Simulation summary

Compound, System, Method, Remark, Result
gaseous Ru(NH2)2, name: diamidoruthenium, ωB97M-V//ωB97X-D3(BJ), not checked against measurements; a ground state's spin is unsure; a structure keeps a stray imaginary mode, adiabatic electron affinity EA_ad 1.19 eV
an extra La atom in hydrogenated amorphous silicon carbide (SiC:H) with 42% H, "charge +2, Fermi level at mid-gap, mean over cells' lowest sites", DD-PBE0 on r2SCAN geometries, not checked against measurements; the glass is a bond-switching model; charge or spin leaves the guest in some cells, incorporation energy relative to an isolated La atom -2.01 eV
bond-breaking step that turns adsorbed CH2C(NH)NH2 into adsorbed CH2C(N)NH2 plus hydrogen adatom on Ni/Si-terminated NiSi(111), -, harmonic transition-state theory on RPBE//rev-vdW-DF2, -, "log10 of the forward rate coefficient in s⁻¹ at 200 °C 2.8; log10 of the forward rate coefficient in s⁻¹ at 300 °C 4.6; log10 of the forward rate coefficient in s⁻¹ at 400 °C 5.9; log10 kb (s⁻¹ per site, unit coverages) at 300 °C 0.2"
"Mo(110), with half a layer of O in threefold hollows (2×1)", "C atom (bonded to 3 H and Al; one of 2 alike) of intact adsorbed AlMe2(OiPr), coverage 0.89 per nm²", r2SCAN on r2SCAN+rVV10 geometries, "at best metastable, as a reacted form is lower", Bader charge on C in the ground state -0.75 e
AlMe2Cl adsorbed on amorphous SiO2 with 2.1 OSiMe3 and 2.1 OH per nm², "coverage 0.69 per nm², intact", r2SCAN+rVV10, "distant slab atoms move, so it may depend on the cell's size; one small patch, and a learned potential made the glass; the surface is metastable, as it has a lower form", distortion energy of the surface on adsorption 0.32 eV; adsorbate distortion energy 0.35 eV; interaction energy of the deformed adsorbate and surface -2.03 eV; non-local van der Waals contribution to the adsorption energy -0.37 eV
[Co(NH3)6]3+ in water, "octahedral, singlet", ωB97M-V/SMD//B3LYP-D4 with 12 explicit outer waters, -, combined IAO charge of all outer-sphere H2O molecules 0.36 e
the aqueous cleavage of the W-O bond of WO2(OH)-OWO2OH (a cluster model of WO3) by water, "3 further explicit waters, in pure water, hydrolysis", ωB97M-V/SMD//B3LYP-D4, "this method missed its lab check; includes the metal's uptake of water; the metal may hold too few waters; forms with a further bridge, which can be much lower, were left out", Gibbs free energy of the reactant complex relative to the separated reactants at 25 °C -37.5 kJ/mol; activation free energy ΔG‡ for breaking the W-O bond at 25 °C (referenced to infinitely separated reactants) 14.6 kJ/mol; Gibbs free energy of the product complex relative to the separated reactants at 25 °C 8.7 kJ/mol
baddeleyite-type HfO2, "nearest-neighbor Si(Hf)–Va(Hf) pair, in its lowest form at each charge", DD-r2SCAN, not checked against measurements, "relaxation volume of the defect with charge -3, electron chemical potential at the VBM 9.6 Å3; relaxation volume in charge state -3 with the Fermi level at the conduction band minimum 5.8 Å3"
amorphous In-Ga-Zn oxide (In:Ga:Zn = 5:1:6), "Zn atom (bonded to 4 O; 3.34 Å from the defect) at an O vacancy holding one H (charge -1; as H on metal; the missing O was bonded to 1 In, 1 Ga and 2 Zn; nearest metals Zn at 1.9 Å, Ga at 1.9 Å, In at 2.2 Å, Zn at 2.3 Å and Zn at 3.4 Å)", DFT-r2SCAN, "such values missed their lab check; a learned potential made the glass; it may ionize in a larger cell; metals trap two of the electrons, and in HSE06 such forms are almost never as stable as charge +1", ⁶⁷Zn C_Q 36.6 MHz; quadrupole asymmetry parameter η 0.33
isolated neutral S–Ar atom pair, "lowest electronic state found, spin-unrestricted", scalar-relativistic r2SCAN, -, net number of unpaired spins at a separation of 2.8 Å 2; net number of unpaired spins at a separation of 3 Å 2; net number of unpaired spins at a separation of 3.25 Å 2
gaseous SnMe(NMe2)3, name: tris(dimethylamido)(methyl)tin, r2SCAN-D4//ωB97X-D3(BJ), not checked against measurements, vertical IP 6.83 eV; adiabatic ionization energy (AIE) 6.68 eV; adiabatic electron affinity EA_ad 0.33 eV; vertical detachment energy of the anion 1.45 eV
sapphire (Al2O3), "N(O) defect, in its lowest form at each charge", DFT-r2SCAN, not checked against measurements, "minimum eigenvalue of the elastic dipole tensor P(q = -1), electron chemical potential at the VBM (positive for a defect that expands the host) -0.7 eV; intermediate principal double-force moment of the defect (elastic dipole, positive = expansive), charge -1, Fermi level at the top of the valence band 7.3 eV; maximum principal elastic dipole, charge -1, EF − E_VBM = 0 (positive for expansion) 9.2 eV"
H-covered Ge(001)-2×1, "reaction H* + H* → H2(g) (recombinative desorption) at the two atoms of one dimer (Ge-H and Ge-H), 2.56 nm² cell", r2SCAN+rVV10, -, "d(H–H) at the TS (bond formed) 0.95 Å; transition-state interatomic distance of the Ge–H bond broken in the reaction, smaller of two values 1.84 Å; transition-state interatomic distance of the Ge–H bond broken in the reaction, larger of two values 1.96 Å; minimum possible magnitude of the imaginary frequency at the saddle point 894 cm-1"
the gas-phase reaction Rh(MeCp)(chd) → Rh(cyclo[CH2CHCHCHCHCH])(MeCp) + H, "chd: 1,3-cyclohexadiene", optB88-vdW//PBE0-D3(BJ), not checked against measurements, ΔH_rxn at 298 K 332.7 kJ/mol
isolated neutral Si–Ag atom pair, "lowest electronic state found, relative to the separate atoms", scalar-relativistic CCSD(T), not checked against measurements, energy relative to the separated atoms at R = 2 Å -1.035 eV; energy relative to the separated atoms at R = 2.2 Å -1.699 eV
an isolated pair of neutral B and Al atoms, "lowest electronic state found, head-on collision, by centre-of-mass energy", scalar-relativistic MP2, not checked against measurements, distance of closest approach at 1 eV 1.542 Å; distance of closest approach at 3 eV 1.439 Å; distance of closest approach at 10 eV 1.231 Å; distance of closest approach at 30 eV 0.939 Å; distance of closest approach at 100 eV 0.640 Å; distance of closest approach at 300 eV 0.4398 Å